Simulation summary

scalar-relativistic PBE0 predicts that a single gas-phase pair of neutral Si and Rh atoms (lowest-energy electronic solution found, head-on encounter, energy as E_CM) (remark: not checked against measurements) has a minimum approach distance at an energy of 1000 eV of 0.528 angstrom and a minimum approach distance at an energy of 3000 eV of 0.3579 angstrom. CCSD(T)//PBE0-D3(BJ) gives the gas-phase reaction [Pb(OMe)2]2 → 2 Pb(OMe)2 (remark: not checked against measurements) a 298 K dissociation enthalpy of 177.7 kJ/mol. DFT-r2SCAN gives V_O near the a-HfO₂/a-InGaZnO₄ interface (2.4 Å into the amorphous InGaZnO4 from interface 1, total charge +2, reaction: H in the O vacancy + H on a nearby anion → the vacancy + H2) (remark: one path at one site in one model; not checked against measurements) a forward energy barrier of 0.91 eV, a barrier height for the reverse reaction of 0.64 eV and an E_FS − E_IS of 0.27 eV. DFT-r2SCAN predicts that the Σ49 (9-14)[11-2] symmetric tilt grain boundary in fcc Cu (remark: this method missed its lab check) has a GB energy of 1.033 J/m2 and an interfacial excess volume per unit area of 0.30 angstrom.